In3GaTeSe3 (P3m1), bromine dopant on a selenium site (BrSe) (site 3 of 3), substituted fraction x = 1/12; LDA (remark: doubtful: the moment doesn't fit the electron count, so bands are partly filled on this k-mesh); net spin moment of the cell 0.549 μB; largest spin moment on one atom 0.077 μB